- InAlPAs in P3m1: PBE0@PBE calculated largest eigenvalue gap in the neighborhood of the Fermi level 2.429 eV, calculated energy gap between occupied and unoccupied states 2.429 eV
- orthorhombic titanium zinc silicide Ti₂ZnSi in Pmmm, orthorhombic, (110) facet, thickness t = 9.0 Å: PBE WF 4.48 eV
- InScN2 in P3m1, neutral N vacancy (next to 1 In and 3 Sc), under -1% of biaxial strain in the (0001) plane, 36-atom cell, from the pure elements: PET-OMat-S (machine-learned potential) formation energy E_f 2.53 eV
- Sn2Si3C4Ge in R3m, (11-20) surface, 5.1 Å film: PBEsol mean nearest-neighbour (NN) spacing 1.966 Å, slab thickness between the outermost nuclei 4.785 Å, minimum nearest-neighbour distance 1.599 Å
- GaP (gallium phosphide), (110) facet, thickness t = 7.8 Å: r2SCAN (remark: doubtful: it includes the strain energy of another functional's geometry) γ_surf 0.89 J m-2; vs expt.: surface energy 1.5 J/m² (single crystal, (110) face, indentation bend fracture)
- TiSiO4 in P321: r2SCAN+rVV10 calculated largest eigenvalue gap in the neighborhood of the Fermi level 4.130 eV, calculated energy gap between occupied and unoccupied states 4.130 eV
- trigonal RuCoCu₂ intermetallic in P3m1, trigonal, (112̄0) facet, thickness t = 6.4 Å: PBEsol density of states within about 0.2 eV of the Fermi energy 0.960 states/eV per atom, electron spin polarization in an energy window around EF -15.65 %, largest on-site spin moment 1.738 μB
- Sb2Se3 in Pnma, sheet, 1 layer: PBE0@PBE electron affinity 3.85 eV; vs expt.: Sb2Se3 (Pnma): electron affinity 4.15 eV
- trigonal BrCu₆F₂I₃ in P31m, trigonal: PBEsol V/N 21.0 Å3/atom
- tetragonal Ga₂Ta₃ intermetallic in P4/mbm, tetragonal, (100) facet, thickness t = 13.7 Å: RPBE WF 4.21 eV
- monoclinic ordered WS₁.₅Se₀.₅ in P2₁/m, monoclinic, two-dimensional structure, 2 ML: PET-MAD-S 1.6+D3(BJ) (machine-learned potential) cleavage energy Ecl 0.49 J m-2
- rock salt scandium nitride: PBE G_Hill 155.3 GPa, aggregate Young's modulus Y (VRH) 369.6 GPa, elastic stiffness coefficient c11 385.2 GPa, elastic stiffness coefficient c12 105.6 GPa, elastic stiffness coefficient c44 166.5 GPa, Hill-averaged Poisson ratio 0.190
- lautite (AsCuS), Li(Cu) defect, on 1 of 8 sublattice sites: MACE-MPA-0 (machine-learned potential) energy of substitution -1.48 eV
- tetragonal copper zinc oxide CuZnO₂ in P4̄m2, tetragonal, Ga(Zn) defect, 25% Ga doping, +1% biaxial strain in the (001) plane: LDA density of states within about 0.4 eV of the Fermi energy 0.524 states/eV per atom
- dhcp copper, (0001) facet, thickness t = 4.1 Å: PBEsol WF 4.85 eV; vs expt.: Cu (Fm-3m): work function 4.46 eV (mean of literature values, contact potential)
- monoclinic ordered Mg₀.₅Zn₀.₅H₂O₂ in P2/m, monoclinic, two-dimensional structure, 1L: r2SCAN+D3(BJ) calculated Eg 3.18 eV
- tetragonal copper tin oxide CuSnO₂ in I4mm, tetragonal, (100) facet, thickness t = 7.7 Å: PBEsol density of states within about 0.2 eV of the Fermi energy 0.506 states/eV per atom, electron spin polarization in an energy window around EF -36.89 %, largest on-site spin moment 0.319 μB
- monoclinic Al₂GeO₇Si in Cm, monoclinic, (010) facet, thickness t = 3.9 Å: LDA ionization energy 5.85 eV
- C54 TiSi2 in Fddd, (010) surface, 4.1 Å film: PBEsol γ_surf 2.17 J m-2
- Zn3Si2GeN6 in P31m, (10-10) surface, 9.4 Å film: PBE γ_surf 1.03 J m-2
- CrB-type calcium monosilicide, (001) facet, thickness t = 3.9 Å: PBE+D3(BJ) WF 2.63 eV
- tetragonal ordered Sn₀.₇₅Si₀.₂₅ in P4̄m2, tetragonal: optB88-vdW density of states within about 0.4 eV of the Fermi energy 0.092 states/eV per atom
- face-centered cubic cobalt, (001) facet, thickness t = 3.5 Å: PBE γ_surf 2.42 J m-2; vs expt.: Co (Fm-3m): mean surface energy 2.282 J/m² (high temperature, near melting point)
- rhombohedral ordered In₀.₄Ga₀.₄Al₀.₂P in R3m, rhombohedral, (112̄0) facet, thickness t = 6.0 Å: r2SCAN calculated minimum direct energy gap 0.984 eV